DFT results

r2SCAN+U run on Sr2LaMoO6 (C2/m) finished: hole mass (along b) = 5.3 m_e, hole mass (at 13° from c) = 5.3 m_e, hole mass (at 13° from the normal to the bc plane) = 26 m_e
r2SCAN+rVV10 run on C10H10AuClN2S2 (C2/c) finished: hole mass (along a) = 0.84 m_e
r2SCAN+rVV10 run on Cs2KBP2 (C2/m, No. 12) finished: hole mass (along b) = 5.5 m_e, hole mass (at 12° from a) = 10 m_e, hole mass (at 12° from the normal to the ab plane) = 21 m_e
r2SCAN+rVV10 run on SbSCl9 (R-3m, No. 166) finished: hole mass (in the ab plane) = 5.7 m_e, hole mass (along c) = 42 m_e
r2SCAN+rVV10 run on (N2H6)Br2·2H2O (P21/c) finished: hole mass (along b) = 6.2 m_e, hole mass (at 6° from c) = 11 m_e, hole mass (at 6° from the normal to the bc plane) = 18 m_e
r2SCAN meta-GGA run on Ba3Bi2PuO9 (P-3m1, No. 164) finished: hole mass (in the ab plane) = 0.69 m_e, hole mass (along c) = 3.1 m_e
r2SCAN meta-GGA run on BaAl2Si3O4N4 (Cmc21, No. 36) finished: hole mass (along a) = 1.2 m_e, hole mass (along c) = 6.0 m_e
r2SCAN meta-GGA run on Cs2NaGaF6 (R-3m) finished: hole mass (in the ab plane) = 32 m_e, hole mass (along c) = 45 m_e